Calculated properties

At the r²SCAN+rVV10 level, PdCr2Te6 in P-31m shows a monolayer work function of 5.27 eV, a net magnetisation M of the isolated layer of 5.34 μB per formula unit, a geometric thickness of one layer (without vdW radii) of 3.32 Å, a layer strain upon isolation from the bulk of -6.1 %, a stacking period per layer in the parent crystal of 5.76 Å and a shortest interlayer contact of 3.61 Å.